Computed values

* arsenic substituting for silicon at the Σ3 (112)[1-10] symmetric tilt grain boundary in fluorite CoSi2, segregation site: most compressed Si, boundary area per solute atom = 1.04 nm²: r2SCAN meta-GGA (remark: not checked against measurements) ΔE_seg from a substitutional site in bulk CoSi2 (negative = attractive) 0.02 eV